compound  space group  system  method  remark  result
ordered CdTe0.5Se0.5  R3m  -  r²SCAN + SOC  The undoped crystal's own electrons and holes change the coefficient by 10 μV/K or more up to 10¹⁸ per cm³ at 600 K and up to 10¹⁹ at 900 K, and the second set's often at heavier doping and lower temperature too. Those values, of which some even have their sign reversed, hang on the gap, and on giving electrons and holes the same relaxation time. r2SCAN usually makes a gap too narrow. HSE06 gives these bands a gap of 0.77 eV  undoped electrical conductivity over relaxation time along the a axis at 300 K 0.00026 ×10¹⁸ per Ω m s; undoped electrical conductivity over relaxation time along the a axis at 600 K 0.044 ×10¹⁸ per Ω m s; undoped electrical conductivity over relaxation time along the a axis at 900 K 0.31 ×10¹⁸ per Ω m s; undoped electrical conductivity over relaxation time along the c axis at 300 K 0.00019 ×10¹⁸ per Ω m s; undoped electrical conductivity over relaxation time along the c axis at 600 K 0.034 ×10¹⁸ per Ω m s; undoped electrical conductivity over relaxation time along the c axis at 900 K 0.24 ×10¹⁸ per Ω m s
β-iron tetraphosphide  C2/c  evaluated at temperature T = 300 K  r2SCAN  -  third- to second-order force ratio F3/F2 in percent at classical thermal displacements 11; percent of heat-carrying phonon scattering due to four-phonon processes 3; coherences' conductivity κC as a percentage of total lattice thermal conductivity 1
Li2In2GeSe6  Cc  -  r²SCAN+rVV10 and r²SCAN  -  maximum longitudinal piezoelectric stress coefficient 0.28 C/m²; largest longitudinal piezoelectric modulus d 8.7 pC/N; max. shear d coefficient 14.1 pC/N; magnitude of the hydrostatic piezoelectric coefficient dh 2.8 pC/N; largest longitudinal piezoelectric voltage constant 93.7 mV m/N; largest electromechanical coupling k_t² 1.8 %
SrBeF4  P21/c  electrons  r²SCAN + SOC  -  S at carrier concentration 1e+18 cm⁻³ and T = 300 K -416 μV/K; S at carrier concentration 1e+19 cm⁻³ and T = 300 K -224 μV/K; S at carrier concentration 1e+20 cm⁻³ and T = 300 K -74 μV/K
Ba5In2O2  C2/m  -  r²SCAN+rVV10  -  average volume per atom 34.1 Å3/atom
potassium scandium tetrafluoride  C2/m  -  r2SCAN  -  ε(0) 7.2
Sr2LaMoO6  P21/c  -  r²SCAN+U  -  average vibrational frequency of the strontium atoms 128 cm-1; average vibrational frequency of the lanthanum atoms 140 cm-1; average vibrational frequency of the molybdenum atoms 245 cm-1; average vibrational frequency of the oxygen atoms 360 cm-1
AuAlTe2  Ibam  -  r²SCAN and r²SCAN+rVV10  -  ωLO,max 327 cm-1